{"compound": "reaction Rh(CH3C(O)CHC(CH2)O)(cod)* → Rh(cod)* + CH3C(O)CHC(CH2)O* on Rh(211)", "system": "cod: 1,5-cyclooctadiene", "method": "optB88-vdW//rev-vdW-DF2", "remark": "the same calculation in rev-vdW-DF2 missed its lab check", "reaction barrier measured from the adsorbed reactant [eV]": 0.71}
{"compound": "the reaction BHOC(CH3)(CHC(CH3)(O))* → acac* + BH* on Ru(10-11)", "system": "acac: acetylacetonate", "method": "optB88-vdW//rev-vdW-DF2", "remark": "the same calculation in rev-vdW-DF2 missed its lab check; a lower path, on which other bonds change too, may exist; the barrier may be too low, as DFT didn't follow the whole path", "reaction barrier measured from the adsorbed reactant [eV]": 1.06}
{"compound": "MoO2Cl2* dissociation to MoO2Cl* + Cl* on Cl/Mo(110) with an initial coverage of 5.3 Cl atoms/nm²", "system": "1.12 nm² cell", "method": "optB88-vdW//rev-vdW-DF2", "remark": "the same calculation in rev-vdW-DF2 missed its lab check on clean surfaces' barriers; the layer rearranges into a higher form than its reference, and a lower one may exist; an adsorbed state may be short-lived; it may split as it lands", "reaction barrier measured from the adsorbed reactant [eV]": 0.21}